DFT results

formula  theory  remark  n-SBH [eV]  p-SBH [eV]
Fd-3m LiGa(100) contact on P212121 Rb2S5(001)  r²SCAN+rVV10 with HSE06 band edges  this method failed a lab check: a barrier's change between two metals on one substrate  0.48  2.28